- Ti2VAlC (space group P4/mmm, #123): r²SCAN principal component of the electric field gradient at the carbon site -0.79 ×10²¹ V/m², EFG asymmetry parameter η at the C site 0.00
- Sc2Pd9Au (space group P4/mmm, #123): r²SCAN abs. cross section per particle volume (small sphere in water, 400–700 nm) 12 μm²/μm³, abs. cross section per particle volume (small sphere in water, 700–1350 nm) 6.3 μm²/μm³
- Ba2HfVS6 (space group Fm-3m, #225): r²SCAN L* value 61, CIELAB a* -2, yellowness (b*) -4, CIELAB chroma 4
- LaRhCu (space group P-6m2, #187): r²SCAN principal component of the electric field gradient at the copper site 5.77 ×10²¹ V/m², EFG asymmetry parameter η at the Cu site 0.00, absolute value of the nuclear quadrupole coupling constant of copper 30.7 MHz, maximum copper nuclear quadrupole resonance (NQR) frequency 15.4 MHz